DFT results

TaV2Mo5 in I4/mmm
functional: PET-OMat-S (machine-learned potential)
wavenumber of the lowest-lying optical phonon at the Brillouin zone centre (negative if imaginary): 149.5 cm⁻¹

Mn4NbPb in No. 216
functional: HSE06
wavenumber of the lowest-lying optical phonon at the Brillouin zone centre (negative if imaginary): -30.57 cm⁻¹